Computed values

According to r²SCAN, Ba3YZn4 (#123) has a lightness (L*) of 78, an a* value of 5, a b* (CIELAB color) of -5 and a chroma (C*_ab) of 7.

At the r²SCAN level, Ti2MoFe5B2 (P4/mbm) shows a lightness (L*) of 83, an a* value of -1, a b* (CIELAB color) of 1 and a chroma (C*_ab) of 1.